First-principles data

formula; space group; case; functional; remark; result
Bi interface diffusion at the Cu(111) ∥ Ru(0001) CSL interface; -; matched at 13:12 surface cells, rotated by 16.1°, Ru strained by -2.7% and -2.7%; RPBE; "the same calculation in r2SCAN missed its lab check; an idealized interface"; "diffusion activation energy along [-101], including any defect formation 1.26 eV; diffusion activation energy along [1-21], including any defect formation 1.26 eV; minimum activation energy over directions, referenced to bulk diffusion 0.00 eV; activation energy in the easiest direction minus the bulk value, plus the segregation energy -0.57 eV"
bare (010) β-Ga2O3; -; "C atom (in C2H5; bonded to 3 H and C) of reacted ZnEt2 (split into C2H5Zn (on Ga and O) and C2H5 (on Ga)), coverage 0.73 per nm²"; HSE06 ΔSCF on r2SCAN+rVV10 geometries; "its lab check passed, but had no case like this; the surface is metastable, as it has a lower form; other products may be lower"; C 1s core ionization energy (relative to the vacuum level of the surface with no adsorbate, calibrated using one experimental peak) 290.61 eV
α-cristobalite SiO2(101) with 4.9 single silanols per nm²; -; "reaction O-SiI3* + NH3 → O-SiI2(NH2)* + HI (co-reactant's ligand exchange; following O-H* + SiI4 → O-SiI3* + HI; the grafted Si is bonded to one O of the surface), 1.63 nm² cell"; r2SCAN+rVV10; -; "zero-point correction to the barrier height measured from the adsorbed reactants -0.08 eV; ZPE(TS) − ZPE(separated reactants) 0.07 eV; zero-point correction to the adsorption energy of the unreacted molecule 0.15 eV; ΔZPVE from isolated reactants to isolated products -0.06 eV"
amorphous gallium zinc oxide with an atomic Ga:Zn ratio of 1:1; -; "Ga atom (bonded to 5 O; 2.59 Å from the defect) at interstitial H (charge -1; as a hydroxyl; nearest metals Ga at 2.5 Å, Ga at 2.6 Å, Zn at 2.6 Å, Zn at 2.9 Å and Zn at 3.4 Å)"; r2SCAN; "such values missed their lab check; a learned potential made the glass; metals trap two of the electrons; includes a lasting rearrangement of the glass"; "⁷¹Ga quadrupolar coupling constant C_Q -5.1 MHz; η (EFG) 0.74"
a-InGaZnO (In:Ga:Zn = 2:3:1); -; "Ga atom (with a share of the trapped electrons; neighbours O at 1.86, 1.92, 2.01 and 2.35 Å; nearest metal In at 2.76 Å; 3.54 Å from the defect) at an O vacancy holding one H (charge -1; as H on metal; the missing O was bonded to 2 In, 1 Ga and 1 Zn; nearest metals In at 2.1 Å, Zn at 2.1 Å, Ga at 2.3 Å, In at 2.9 Å and Ga at 3.4 Å)"; LAK ΔSCF on r2SCAN geometries; "not checked against measurements; a learned potential made the glass; it may ionize in a larger cell; metals trap two of the electrons, and in HSE06 such forms are almost never as stable as charge +1; without the cell's charged background, about 0.2 eV higher per unit of positive charge"; Ga 2p chemical shift in binding energy, referenced to the average of all Ga sites in the defect-free film -0.50 eV
the reaction Si3H8* → SiH3SiH2SiH2* + H* on Si-terminated tetragonal WSi2(112) precovered with 4.8 CH3 per nm²; -; 1.24 nm² cell; rev-vdW-DF2; this method missed its lab check on clean surfaces' barriers; "activation energy (E_a) relative to the adsorbed reactant state 0.81 eV; activation energy of the reverse reaction from the separately adsorbed products 0.82 eV; transition-state energy referenced to the vapour-phase reactant 0.44 eV; ΔE_TS relative to the clean surface (gas-phase reference for both) 0.72 eV"
reaction Ni(iPr-amd)2* → Ni(CH3CH(CH3)NC(CH3)NC(CH3)CH3)(iPr-amd)* + H* on Al-terminated Ni2Al3(10-11); -; iPr-amd: N,N'-diisopropylacetamidinate; optB88-vdW//rev-vdW-DF2; "the same calculation in rev-vdW-DF2 missed its lab check; the barrier may be far too high, as the path may not begin at the reactant's lowest pose"; "activation energy (E_a) relative to the adsorbed reactant state 1.53 eV; transition-state energy referenced to the vapour-phase reactant -3.86 eV"
gaseous GeMe3Et; -; name: ethyltrimethylgermane; G0W0@ωB97X-D3(BJ)//ωB97X-D3(BJ); not checked against measurements; "electron binding energy of occupied level 11, numbered downward from the highest with degenerate levels taken together 20.1 eV; electron binding energy of occupied level 12, numbered downward from the highest with degenerate levels taken together 21.9 eV; electron binding energy of occupied level 13, numbered downward from the highest with degenerate levels taken together 22.7 eV; electron binding energy of occupied level 14, numbered downward from the highest with degenerate levels taken together 24.0 eV"
AlH3(N(CH3)3) adsorbed on Ir(111) precovered with 3.1 acac per nm²; -; 1.61 nm² cell, acac: acetylacetonate; rev-vdW-DF2; "this method missed its lab check on clean surfaces; a bond is so stretched that an adsorbate may be little more than its pieces; the layer rearranges into a higher form than its reference, and a lower one may exist; an adsorbed state may be short-lived; it may split as it lands; the layer has a lower arrangement that the search missed; the search may have missed a lower arrangement of the layer"; E_ads (negative if bound) -3.52 eV
bare W(110); -; "surface W atom (bonded to 10 W, and to Sn of the adsorbate; level with the adsorbate-free surface's top heavy atom) beside intact adsorbed Sn(NMe2)4, coverage 0.88 per nm²"; RPBE ΔSCF on r2SCAN+rVV10 geometries; "its lab check passed, but had no case like this; at best metastable, as a reacted form is lower"; "W 4f7/2 core-level binding energy (CLBE, Fermi-level reference, aligned to one measured peak) 31.13 eV; W 4f7/2 relative binding energy (substrate line set to zero) -0.26 eV"
InGaZnO4 (amorphous); -; "O atom (neighbours Ga at 1.84 Å (which has 4 O), Zn at 1.91 Å (4 O), Zn at 1.91 Å (4 O); 3.47 Å from the defect) at an O vacancy with one H 4.1 Å away (charge -1; as H on metal; the missing O was bonded to 2 Ga and 1 Zn; the metals nearest to the vacant site are In at 2.0 Å, In at 2.1 Å, In at 2.4 Å, Ga at 2.8 Å and Ga at 3.5 Å)"; HSE06 on r2SCAN geometries; "such values missed their lab check; a learned potential made the glass; it may ionize in a larger cell; metals trap two of the electrons, and in HSE06 such forms are almost never as stable as charge +1"; "¹⁷O quadrupolar coupling constant C_Q 4.71 MHz; η (EFG) 0.66"
isolated slab with 6 metal-atom layers built from bulk ferroelectric Pca21 Hf0.5Zr0.5O2 in the (111) orientation; -; polar axis c, Hf and Zr in alternate planes, with 1 × (OH⁻ added on the positive face and H⁺ added on the negative face), doped with 1 Si for Hf per 45 Å² cell, dopants in the outermost cation layer at the polarization's positive face; one-shot HSE06 on r2SCAN+rVV10 orbitals and geometries; "not checked against measurements; sensitive to the arrangement of H; the k-mesh can miss a band edge"; "ionization potential (IP) on the positive-polarization side 7.39 eV; ionization energy of the negative polar surface 7.03 eV; electron affinity χ of the positively poled surface 1.81 eV; χ (P⁻ surface) 1.45 eV; computed band-gap energy (counting any surface states) 5.59 eV"
tetragonal TaTiN2; No. 141; Sb_Ti, an ordered alloy; optB86b-vdW on r2SCAN geometries; not checked against measurements; defect formation energy of dissolved Sb, chemical potentials fixed by bulk Sb and bulk Ti 8.06 eV
gas-phase reaction AlH2(CH3) + H2 → AlH3 + CH4; -; -; ωB97X-D3(BJ); -; "reacting Al-C bond length in reactant 1 1.95 Å; Mayer bond order (MBO) of the reactive Al–C bond in the first reactant 1.07; Hirshfeld charge of Al in the first reactant 0.52 e; H-H bond length (reacting bond, second reactant) 0.76 Å; Mayer bond index of the reacting H–H bond of the second reactant 1.00"
pristine (111) facet of Pt; -; ordered monolayer of the phosphonic acid C7H9O3P (R-PO(OH)2 → RPO3H* + ½ H2, R = benzyl), 3.75 molecules per nm², 1 per cell; rev-vdW-DF2; "this kind of calculation missed its lab check; such changes were mostly too negative; includes a rearrangement of the surface"; work function change upon coating -2.00 eV
CuAu-I ordered GaInAs2; -; Be_Ga–H_i complex, In and Ga in alternate (001) planes (the real alloy is mostly random), charge 0, Cs symmetry, local vibrational mode: the 2nd highest of 6; HSE06 at r2SCAN's lattice; the cell may be too small; harmonic wavenumber for a supercell of 64 lattice sites with single-k-point sampling 542 cm^-1